When CaK2I4 (space group #55) is calculated with r2SCAN+rVV10, the Vzz at the K nucleus is -0.89 ×10²¹ V/m², the (Vxx − Vyy)/Vzz at the K site is 0.94, the unsigned quadrupole coupling constant (QCC) of K is 1.30 MHz, the highest K NQR frequency is 0.737 MHz, the Vzz at the Ca nucleus is -1.40 ×10²¹ V/m² and the (Vxx − Vyy)/Vzz at the Ca site is 0.55.

We ran DFT (r2SCAN) on YCuSc4S8 (space group R3m) and found that its bandgap pressure coefficient αP is -7.2 meV/GPa, its computed band gap volume deformation potential is 0.54 eV, its computed slope of the minimum direct gap vs. ln(V/V0) is 0.54 eV and its hydrostatic bulk modulus is 74.8 GPa.

When ordered SrTe0.5S0.5 (space group #194) is calculated with r2SCAN+rVV10, the single-crystal elastic constant C11 is 75.3 GPa, the single-crystal elastic constant C12 is 27.4 GPa, the single-crystal elastic constant C13 is 28.0 GPa, the single-crystal elastic constant C33 is 79.5 GPa and the single-crystal elastic constant C44 is 35.3 GPa.

We ran r2SCAN shifted to the HSE06 gap on NpCa4N4 (space group #12) and found that its principal refractive index at 589 nm approximately along b* is 1.67, its refractive index for 589 nm light polarised at an angle of 43° to the a-axis is 2.15 and its index of refraction at 589 nm for light polarized 13° from the c-axis is 2.70.

When BaAg2AsTe4 (space group I222) is calculated with r2SCAN+rVV10, the plasma frequency ωp is 2.18 eV, the root mean square (RMS) electron velocity on the Fermi surface is 3.77 ×10⁵ m/s, the product of electrical resistivity ρ and carrier mean free path λ is 41.0 ×10⁻¹⁶ Ω m², the ħω_p,min is 1.97 eV, the maximum plasma energy ħω_p is 2.33 eV and the best-axis ρλ is 37.9 ×10⁻¹⁶ Ω m².

When MoInSbO6 (space group #102) is calculated with DFT (r2SCAN), the conduction-band effective mass parallel to the ab plane is 9.3 m₀ and the electron effective mass along [001] is 6.1 m₀.

When Ce2Tl3LiS6 (space group #12) is calculated with r2SCAN+rVV10, the energy offset between the first and second valence bands is 0.37 eV.

We ran DFT (r2SCAN) on MnCr3 (space group #123) and found that its 400–700 nm absorption cross section per volume of a sphere in water in the small-particle limit is 9.3 μm²/μm³ and its 700–1350 nm absorption cross section per volume of a sphere in water in the small-particle limit is 5.0 μm²/μm³.